decomposition of chemisorbed or physisorbed CH3NCHCH to surface-bound CH3NCHC and H on Co/Si-terminated CoSi(100); rev-vdW-DF2 (remark: this method missed its lab check; the barrier may be too low, as DFT didn't follow the whole path); reaction barrier measured from the adsorbed reactant: 0.60 eV